Calculated properties

| formula | case | functional | remark | log10(R_Co(0001)/R_SiO$_{2}$) for uptake at 150 °C |
|---|---|---|---|---|
| bare cobalt(0001) versus amorphous SiO$_{2}$, OH coverage 4.1 nm⁻² | initial uptake of tricarbonyl(trimethylenemethane)ruthenium after the inhibitor 3-hexyne (100 Pa; a layer with a one-molecule gap in each cell wherever it stays), precursor partial pressure 10 Pa | transition-state theory on optB88-vdW//r2SCAN+rVV10 (no better than guessing on published processes) | r2SCAN+rVV10 missed its lab check on sticking probabilities; first steps on ideal surfaces, not a film's selectivity; one patch of a glass that a learned potential made; the reference surface relaxed to a lower form; the slab has a lower form; this approach missed its lab check on selectivity; uptake on Co(0001) is rough | 0.2 |